DFT results

We ran r²SCAN on Rb2K2Mn3O6 [C2/m] and found that its net magnetic moment μ is 0.85 μB/atom.
When HfTa2C3 [I4/mmm] (+1.6% uniaxial strain along [100]) is calculated with r²SCAN, the theoretical band gap is 0.00 eV.